Calculated properties

crystal; system; method; remark; quadrupole coupling C_Q of ¹⁷O [MHz]
low-density amorphous InGaZnO4 (5.53 g/cm³); "O atom (bonded to 3 In and 1 Zn; 3.10 Å from the defect) at an O vacancy (charge +2; the missing O was bonded to 1 In, 1 Ga and 2 Zn; nearest metals Ga at 2.4 Å, In at 2.5 Å, Zn at 2.5 Å, Zn at 2.8 Å and Ga at 3.2 Å)"; HSE06 on r2SCAN geometries; "such values missed their lab check; a learned potential made the glass"; 2.33